DFT results

Task: estimate the HSE06 result for Nb3Ru3GeSi2 (space group P-62m) (remark: doubtful: it includes the strain energy of another functional's geometry).
Answer: ΔEf -0.7 eV atom⁻¹

Task: estimate the PBEsol result for RuNiSi (space group No. 62).
Answer: ΔEf -0.6 eV atom⁻¹